Compound, Symmetry, Functional, Remark, ΔE_f [eV/atom]
Cd2HgZn3Te6, P3m1, optB86b-vdW, doubtful: it includes the strain energy of another functional's geometry, -0.32
Mg4LaY, F-43m, DFT (LDA), -, -0.08
Rh3Al2In, #123, MS-PBEl, doubtful: it includes the strain energy of another functional's geometry, -0.93
PdNiIn3, #156, TM, -, -0.35
Sc4Al3, #191, DFT-PBEsol, -, -0.33
Ga3AsSb2, #164, OFR2, -, 0.00
elpasolite Cs2LiYCl6, Fm-3m, DFT-PBEsol, -, -2.20
PbHgZn2S4, #160, MACE-MPA-0 (machine-learned potential), -, -0.47
KMgP, #129, DFT (LDA), doubtful: it includes the strain energy of another functional's geometry, -0.70
ScZrTe, #129, DFT (LDA), doubtful: it includes the strain energy of another functional's geometry, -0.83
Ta2NbV3C3, #156, DFT-PBEsol, -, -0.53
Mg3Cd5S8, #160, MS-B86bl, doubtful: it includes the strain energy of another functional's geometry, -0.89
Sr4GeTeI2, #10, DFT-PBEsol, -, -1.38
Li3Cl2At, #44, hybrid DFT (HSE06), -, -1.76
Ag3Hg2In3Te8, #81, hybrid DFT (HSE06), -, -0.38
CuSn3O4, #25, rVV10, -, -1.19
KClF2, #166, DFT (LDA), doubtful: it includes the strain energy of another functional's geometry, -1.90
MoVIr2, #123, SCAN, -, -0.54
Mo2RuCu, #99, TM, doubtful: it includes the strain energy of another functional's geometry, 0.22
Y3Pt2Zn, P4/mmm, r2SCAN+rVV10, -, -0.99
TaMoSi4C6, P3m1, rev-vdW-DF2, -, 0.05
MgCdGe2P4, #82, BEEF-vdW, -, -0.22
Zn7SeS5Te, #8, r2SCAN+D3(BJ)-ATM, -, -0.91
HgInAlTe4, #82, SCAN, doubtful: it includes the strain energy of another functional's geometry, -0.38
Zr3Ir6Fe2Co, #12, DFT-PBEsol, -, -0.51
Hg4Te3Se, P-43m, PET-OMat-S (machine-learned potential), -, -0.16
SnZn3TeSe3, #6, DFT (r2SCAN), -, -0.57
Sc3GaN, #194, MACE-MPA-0 (machine-learned potential), -, -1.06
SnPtS2Se2, #12, RPA@r2SCAN, -, -0.46
2H-AuAlO2, -, LAK, -, -2.14
SnGe2SiO8, #81, DFT (r2SCAN), -, -1.96
Sc2AgZn, #123, hybrid DFT (HSE06), doubtful: it includes the strain energy of another functional's geometry, -0.34